| Compound | Space group | Case | Theory | Result |
|---|---|---|---|---|
| TbCu₄Hg | F4̄3m | - | r²SCAN with the coupling to phonons | linear specific heat coefficient at the r2SCAN level 8.19 mJ/(mol K²) |
| Rb₂AlF₅ | P4/mmm | - | DFT-r2SCAN | compression modulus 30 GPa |
| layered perovskite RbLaTa₂O₇ | - | - | DFT-r2SCAN | rigidity modulus 32 GPa; Young's modulus (Y) 85 GPa |
| Sr6CaSn(BO3)6 | R-3 | - | HSE06, on the structure from r²SCANh, of the electrons alone, at long wavelengths | n_HSE06 1.706; birefringence Δn calculated with HSE06 0.008 |
| Hf₆Ni₁₆Ge₇ | Fm3̄m | - | DFT-r2SCAN | energy width of the hyperbolic regime 0.00 eV; chroma in the L*a*b* color space 6; lightness index L* 78.8; a* (CIE 1976 L*a*b*) 0.00; b* 6; minimum plasma frequency over polarization directions 2.20 eV |
| In₂AsP | I4̄2d | temperature: 300, mass of: As, mass: 121.8 | Boltzmann equation in r²SCAN+rVV10, with As's mass set to 121.8 | share of κ_lat due to interband phonon tunnelling at 300 K (r2SCAN, Boltzmann equation, mass substitution on one element) 1.08 %; four-phonon scattering fraction for heat-carrying modes at 300 K from the Boltzmann transport equation with r2SCAN and an altered atomic mass for one element 15.2 %; phonon mean free path at 50% cumulative lattice thermal conductivity at 300 K (BTE, r2SCAN, one element's mass changed) 355.7 nm; lattice thermal conductivity along the a axis at 300 K from the Boltzmann transport equation in r2SCAN with the atomic mass of one element changed 17.27 W/m·K; b-axis lattice thermal conductivity at 300 K (BTE, r2SCAN) with the atomic mass of one element changed 17.27 W/m·K; κL along c at 300 K (r2SCAN BTE, mass of one atomic species changed) 16.44 W/m·K |
| Ta5N6 | P63/mcm | - | r²SCAN, harmonic | r2SCAN wavenumber of the lowest Γ-point optical phonon (negative when imaginary) 86 cm^-1; highest optical phonon frequency at the Gamma point calculated with r2SCAN without LO/TO splitting 682 cm^-1; min. cell-doubling phonon freq. (r2SCAN, imaginary as negative) 53 cm^-1; r2SCAN most negative phonon frequency (0 if no imaginary modes) 0 cm^-1; highest phonon frequency calculated with r2SCAN 682 cm^-1; average phonon frequency ⟨ω⟩ calculated with r2SCAN 377 cm^-1 |
| spinel HgCr₂O₄ | - | - | DFT-HSE06 | theoretical smallest valence-to-conduction band separation at the same k-point 3.09 eV |
| CaBeO₂ | P2₁2₁2₁ | (010) face | DFT-r2SCAN | ionization energy 5.26 eV |
| Y3SbO7 | Cmcm | - | DFT-r2SCAN | mean atomic volume 13.2 Å³/atom |
| Cd₂Si₂SbAs₃ | C2 | - | DFT-HSE06 | theoretical VBM–CBM gap 1.09 eV |
| Y3Se4 | Cmmm | - | DFT-r2SCAN | compression modulus 58 GPa |